First-principles data

Compound & Symmetry & Case & Functional & Result \\
\hline
Cs$_{2}$Pd$_{7}$Sb$_{2}$ & P321, No. 150 & - & r²SCAN+rVV10 & density 6.71 g/cm³; cohesive energy 3.80 eV/atom; states at Fermi level 0.426 per eV per atom \\
Y$_{4}$Ti$_{3}$WSi$_{4}$ & P$\bar{4}$2m, No. 111 & spin polarization neglected & r2SCAN & density 5.44 g/cm³; cohesive energy 5.44 eV/atom; states at Fermi level 0.761 per eV per atom \\
Ba$_{2}$NiNbO$_{6}$ & Fm$\bar{3}$m, No. 225 & - & r2SCAN & density 6.72 g/cm³; energy above competing phases 70 meV/atom; cohesive energy 5.86 eV/atom; states at Fermi level 0.15 per eV per atom \\
GaAlO$_{3}$ & Pna2$_{1}$, No. 33 & - & PBEsol & density 4.97 g/cm³ \\